Compound & Space group & System & Theory & Remark & Result \\
\hline
K$_2$Co$_2$O$_5$ (potassium cobalt oxide) & No. 64 & - & r2SCAN+U+rVV10 & - & cell volume per atom 18.3 A^3/atom \\
Zn4In2O7 & P63/mmc & - & r2SCAN+rVV10 & - & net magnetic moment μ 0.00 μB per atom \\
LuNiC$_2$ (lutetium nickel carbide) & No. 38 & - & r²SCAN & - & incompressibility 178 GPa \\
ordered AlGe$_{0.5}$Si$_{0.5}$Te & No. 160 & - & r2SCAN+rVV10 & - & cell volume per atom 27.6 A^3/atom \\
ScFePt2 & P4/mmm & (212) surface & r²SCAN & - & surface formation energy 1.81 J/m2 \\
InCTe & No. 187 & - & HSE06 & - & computed band gap 0.10 eV \\
intermetallic Na$_3$BaNiBi$_5$ & No. 129 & - & r²SCAN & - & reflectivity difference ΔR between polarisations at λ = 633 nm 69 points \\
Ba8Pt3Cu & R-3m & - & Meep, on r2SCAN & - & wire-grid polarizer extinction ratio at 193 nm -0.9 dB; optical transmission through the wire-grid polarizer (WGP) at 193 nm 13 % \\
Nd$_2$ReC$_2$ (neodymium rhenium carbide) & No. 62 & - & phonons alone in r2SCAN, at 300 K & - & electron mean free path λ at 300 K (r2SCAN) 5.2 nm \\
NaLi3CuAgSb2 & Pmm2 & - & r2SCAN+rVV10 with the gap of HSE06, with independent particles & - & extinction coefficient κ of the film at a wavelength of 365 nm 2.26; Re(ñ) of the film at 365 nm 4.00 \\
V$_6$GaAs (vanadium gallium arsenide) & No. 200 & - & r2SCAN+rVV10 & the magnetic order is undecided & net magnetic moment μ 0.14 μB per atom \\
BaSrPH & No. 14 & - & r2SCAN+rVV10 & - & dn_avg/dP 24.48 10⁻³ per GPa; largest stress-optical coefficient 17.04 per TPa; maximum M$_2$ (longitudinal acoustic mode) 30.54 10⁻¹⁵ s³/kg; maximum Brillouin figure of merit n⁷p²/(ρv) 850 10⁻⁹ m² s/kg \\
YTaRu$_4$SnGe & No. 123 & - & r²SCAN & - & cell volume per atom 16.1 A^3/atom \\
SrCuBSe$_3$ & No. 176 & - & HSE06 & - & computed min. direct gap 2.86 eV; computed band gap with SOC 2.76 eV; mass per unit volume 4.11 g/cm³; signed distance to the hull of all other phases (positive above) 46 meV atom⁻¹ \\
CaNiCo$_2$O$_6$ (calcium nickel cobalt oxide) & No. 63 & - & r2SCAN+rVV10 & - & G 70 GPa; elastic modulus 178 GPa \\
CaHo6FeNi8Sb8 & F-43m & - & r²SCAN & - & cell volume per atom 20.5 A^3/atom \\
BiS$_2$ (bismuth sulfide) & No. 12 & wavelength: 530, thickness: 500, diameter: 5, bias: 0, gap: HSE06, bands: semilocal & AMSET (on r2SCAN's bands) & - & electron mobility in the photodiode 67.0 cm²/Vs; hole mobility in the photodiode 17.0 cm²/Vs \\
hexagonal delafossite CuScO$_2$ & - & - & r²SCAN & - & mass per unit volume 4.59 g/cm³; signed distance to the hull of all other phases (positive above) 12 meV atom⁻¹; cohesive energy (E$_{coh}$) 5.99 eV per atom \\
In2AsTe & R-3m & - & a learned potential, harmonic, on a structure that the potential relaxed and DFT didn't & - & lowest Γ-point optical phonon frequency from a machine-learned potential (negative if imaginary) 78 cm-1; highest zone-centre mode wavenumber from an ML force field neglecting LO/TO splitting 147 cm-1; lowest phonon frequency at cell-doubling wavevectors from a machine-learning potential (negative if imaginary) 39 cm-1; frequency of the most unstable phonon mode with a machine-learned interatomic potential (negative, or 0 if all modes are stable) 0 cm-1; maximum phonon frequency (machine-learning potential) 170 cm-1; average phonon frequency from a machine-learning interatomic potential 100 cm-1 \\
HBO & No. 59 & (021)-oriented surface & r2SCAN+rVV10 & perhaps lowered by a distortion & surface formation energy 0.14 J/m2 \\
KAl$_8$SnBi$_2$Sb$_7$ & No. 160 & temperature: 300 & r²SCAN & - & four-phonon contribution to the total scattering rate of heat-carrying phonons at 300 K (BTE, r2SCAN) 19.7 %; mean free path above which phonons carry half of the heat at 300 K (Boltzmann transport, r²SCAN) 53.2 nm \\
HoScPd & Pnma & (201) surface & r²SCAN & - & electron work function 3.00 eV \\
intermetallic CoCuBe$_4$ & No. 216 & - & PBEsol & - & incompressibility 165 GPa \\
Si3C4 & Pna21 & - & r²SCAN & - & total (electronic + ionic) dielectric constant 11.7 \\